DFT results

Crystal  Symmetry  Method  Remark  Highest phonon wavenumber at q = 0 (without LO–TO splitting) [cm⁻¹]
ClCs2H3Pd  Amm2, No. 38  PET-MAD-S 1.6+D3(BJ) (machine-learned potential)  doubtful: it relaxed to a cell whose proportions differ from the given one's by over 8%; without LO-TO splitting  2022